compound  space group  functional  result
tetragonal AgCdZnAlS4  I-4, No. 82  r2SCAN+rVV10  ρ 4.27 g/cm³; ΔE vs. competing phases 6 meV atom⁻¹; atomization energy per atom 3.66 eV per atom
orthorhombic Mg5Ag4Ga2  Pbam, No. 55  r2SCAN meta-GGA  ρ 5.73 g/cm³; ΔE vs. competing phases 56 meV atom⁻¹; atomization energy per atom 2.48 eV per atom; DOS(EF) 0.28 per eV per atom
rhombohedral Hf2ZrN2  R-3m, No. 166  r2SCAN meta-GGA  ρ 11.24 g/cm³; ΔE vs. competing phases -3 meV atom⁻¹; atomization energy per atom 7.21 eV per atom; DOS(EF) 0.27 per eV per atom
stibnite-type BiSbSe3  -  vdW-DF-cx  ρ 6.97 g/cm³; ΔE vs. competing phases 4 meV atom⁻¹
monoclinic BiInO4  P2/c, No. 13  r2SCAN+rVV10  ρ 8.30 g/cm³; ΔE vs. competing phases 20 meV atom⁻¹; atomization energy per atom 4.13 eV per atom
tetragonal TaGaSb  P4/nmm, No. 129  r2SCAN meta-GGA  ρ 10.79 g/cm³; ΔE vs. competing phases 105 meV atom⁻¹; atomization energy per atom 4.62 eV per atom; DOS(EF) 0.38 per eV per atom
cubic SiB31P32  P-43m, No. 215  r2SCAN+rVV10  ρ 2.98 g/cm³; ΔE vs. competing phases 30 meV atom⁻¹; atomization energy per atom 5.36 eV per atom; DOS(EF) 0.09 per eV per atom
orthorhombic In2GeS4  Imma, No. 74  r2SCAN+rVV10  ρ 4.45 g/cm³; ΔE vs. competing phases 86 meV atom⁻¹; atomization energy per atom 3.65 eV per atom; DOS(EF) 0.02 per eV per atom
monoclinic Zn4Fe2O7  P2_1/m, No. 11  r2SCAN+U  ρ 3.07 g/cm³; ΔE vs. competing phases 179 meV atom⁻¹
NaCa14B5N15  P4/m  r2SCAN meta-GGA  ρ 2.78 g/cm³; ΔE vs. competing phases 16 meV atom⁻¹; atomization energy per atom 5.01 eV per atom; DOS(EF) 0.09 per eV per atom
tetragonal Zr3MnPd12  P4/mmm, No. 123  r2SCAN meta-GGA  ρ 10.59 g/cm³; ΔE vs. competing phases -3 meV atom⁻¹; atomization energy per atom 5.09 eV per atom; DOS(EF) 0.18 per eV per atom
NaLi2TaO4  C2/c  r2SCAN meta-GGA  ρ 5.63 g/cm³; atomization energy per atom 5.58 eV per atom
rhombohedral Re2Pd3  R-3m, No. 166  r2SCAN meta-GGA  ρ 15.69 g/cm³; ΔE vs. competing phases 152 meV atom⁻¹; atomization energy per atom 5.36 eV per atom; DOS(EF) 0.96 per eV per atom
Sm2Ti3O9  P-3c1  r2SCAN meta-GGA  ρ 5.81 g/cm³; ΔE vs. competing phases 59 meV atom⁻¹
MoGaSi  Fdd2  r2SCAN meta-GGA  ρ 7.52 g/cm³; ΔE vs. competing phases 74 meV atom⁻¹; atomization energy per atom 4.64 eV per atom; DOS(EF) 0.51 per eV per atom
rhombohedral Sn2O3  R-3, No. 148  optB86b-vdW  ρ 5.53 g/cm³; ΔE vs. competing phases 49 meV atom⁻¹